Simulation summary

Formula & Space group & Case & Method & Calculated minimum vertical band gap [eV] \\
\hline
Cs$_{2}$I$_{2}$KNaO & #71 & -2.4% equibiaxial strain in (001) & vdW-DF-cx & 1.722 \\